Simulation summary

Calculations on Sn3ReSe8 (Cm) with TASK yield a density of states N(E) averaged over approximately E_F ± 0.4 eV of 0.274 states/eV per atom. Calculations on the (101) surface of scheelite-type CaMoO4 (I41/a) (14.2 Å film) with AM05 (remark: doubtful: it includes the strain energy of another functional's geometry) yield a surface energy of 0.59 J/m2.